DFT results

zinc(II) oxide (ZnO) (space group P3m1) (+3.6% biaxial strain in the (0001) plane) was studied in BLYP, where its mean electron effective mass equals 0.14 m_e. When unstrained ZnO (hexagonal, P63mc) is measured, the electron mass is 0.27 m_e (300 K).